| compound | system | method | remark | result |
|---|---|---|---|---|
| monoclinic Ga2O3 | Nb_Ga, lowest-energy structure taken separately for each charge | r2SCAN | the supercell may bias an open shell's anisotropy; not checked against measurements | minimum principal component of the elastic dipole tensor, charge state +1, Fermi level at the valence band maximum (positive for expansion) 5.3 eV; intermediate principal component of the defect elastic dipole in charge state +1, Fermi energy at the valence-band maximum, positive for a defect that expands the host 6.8 eV; highest elastic dipole principal value for the defect with charge +1, Fermi level at the top of the valence band (expansion positive) 10.3 eV |
| decomposition of adsorbed SiCl2I2 to adsorbed SiCl2I and adsorbed I on silicon-terminated TiSi(210) (indexed with b < c < a) | - | rev-vdW-DF2 | this method missed its lab check; the barrier may be too low, as DFT didn't follow the whole path; it probably has a faster way to split | energy of the activated complex relative to the reactant in the gas phase -2.04 eV |
| free pair of neutral neon and gold atoms | lowest of the calculated electronic states | scalar-relativistic r2SCAN | - | HOMO level at 1.2 Å separation -2.18 eV; HOMO level at 1.3 Å separation -2.93 eV; HOMO level at 1.4 Å separation -3.66 eV; HOMO level at 1.5 Å separation -4.28 eV; HOMO level at 1.6 Å separation -4.75 eV; HOMO level at 1.8 Å separation -5.35 eV |
| Al diffusion along the coincidence interface of Cu(111) with β-Si3N4(0001) | 9:1 surface unit cells, twist angle 0°, in-plane strain in Si3N4 of -0.3% and -0.3% | PBEsol | the same calculation in r2SCAN missed its lab check; an idealized interface | energy difference between substitutional Al and the most stable state of Al there 0.00 eV; excess energy of the Al_Cu–V_Cu defect complex over the most favorable Al state there 0.65 eV; ΔE_int for Al (interstitial or interstitialcy, relative to the most stable Al state there) 0.41 eV |
| Co substituting for Si at the coincidence interface of B20 CoSi(001) with Ru(0001) | one antisite per 0.96 nm² of interface, 5:15 surface-cell match, rotation angle 11.6°, Ru under 2.5% and -1.4% in-plane strain | PBEsol | the same calculation in r2SCAN missed its lab check; an idealized interface, with no sites tried inside the Ru; the interface was relaxed in a higher electronic state; the conductor would break within itself first | Rice–Wang strengthening energy per antisite atom on the CoSi fracture surface (positive if strengthening, negative if embrittling) 0.18 eV |
| [Cu(NH2OH)(H2O)5]²⁺ dissolved in water | octahedral, doublet, ligand bound by 1 amine N, protonated at O on N; ligand, in any protonation state: hydroxylamine | B3LYP-D4/C-PCM with no outer waters | - | max. harmonic vib. freq. 3839 cm^-1 |
| α-cristobalite SiO2(101) with 4.9 single silanols per nm² | reaction O-H* + SiMe2(NMe2)2 → O-SiMe2(NMe2)* + HNMe2 (first ligand exchange), 1.63 nm² cell | ωB97M-V//r2SCAN+rVV10 with a CCSD(T) cluster correction | not checked against measurements | adsorption energy before reaction (negative if bound) -0.98 eV; reaction energy with both reactants and products at infinite separation -1.01 eV |
| reaction Mo(CH3C(CH2)(CH3)N)((CH3)3CN)(N(CH3)2)2* → Mo((CH3)3CN)(N(CH3)2)2* + CH3C(CH2)(CH3)N* on Si-terminated tetragonal MoSi2(112) | - | rev-vdW-DF2 | this method missed its lab check; the barrier may be far too high, as the path may not begin at the reactant's lowest pose | activation energy from the adsorbed reactant 1.47 eV |